r2SCAN molecular dynamics gives a struck B lattice atom in BN [#216] (PKA coordinated by 4 N, 184-atom supercell, 0 K, recoil about 3° off [100] and 53° from the direction to a bonded neighbor, impact parameter 0.2 Å with the B atom 3.6 Å ahead, single trajectory, PKA energy 35.7 eV) a final number of boron vacancies (V_B) of 1, a final number of nitrogen vacancies (V_N) of 0.00, a final count of defect atoms (interstitials + shifted atoms + antisites) of 1, a N_repl (same-species replacements) of 1 and a distance between the initial and final positions of the primary knock-on atom (PKA) of 3.4 Å.